First-principles data

With RPBE//rev-vdW-DF2, we obtain for *SiCl$_{3}$F → *SiCl$_{3}$ + *F on CoSi$_{2}$(111) (Si-terminated) (remark: the reactant is unbound in this method, so this means little) an activation barrier from the adsorbed reactant of 1.51 eV.
With a collision-limit estimate on PBE0-D3(BJ), we obtain for the gas-phase reaction GaH(NMe2)2 → Ga(NMe2)2 + H (remark: not checked against measurements) a log10 of an upper bound on the high-pressure rate constant in s⁻¹ (200 °C) of -19.6, a log10 of an upper bound on the high-pressure rate constant in s⁻¹ (300 °C) of -13.2 and a log10 of an upper bound on the high-pressure rate constant in s⁻¹ (400 °C) of -8.8.
With hybrid DFT (HSE06), we obtain for an Al-for-Ga substitution paired with interstitial F in indium gallium zinc oxide (InGaZnO$_{4}$) (P2/m, No. 10) (Ga and Zn ordered in rows, charge 0, spin 1/2, about C1 symmetry, nucleus: Ga with 5 O at 1.87 to 2.14 Å, 3.44 Å from the atom with the most spin) a quadrupole coupling eQVzz/h of ⁶⁹Ga of 6.81 MHz, a field-gradient asymmetry η of 0.87, a net spin on the atom (in its Voronoi cell) of -0.001 electrons, a net s spin on the atom (in its PAW sphere) of -0.002 electrons, a net p spin on the atom (in its PAW sphere) of -0.001 electrons and a net d spin on the atom (in its PAW sphere) of 0.001 electrons.
Calculations on the gas-phase reaction Ru(CO)4(PF3) → Ru(CO)3(PF3) + CO with ωB97M-V//PBE0-D3(BJ) (remark: this method missed its lab check) yield a bond dissociation enthalpy at 298 K of 136.4 kJ/mol, a Gibbs energy of reaction at 298 K and 1 bar of 92 kJ/mol, a Gibbs energy of reaction at 500 K and 1 bar of 61 kJ/mol and a Gibbs energy of reaction at 700 K and 1 bar of 30 kJ/mol.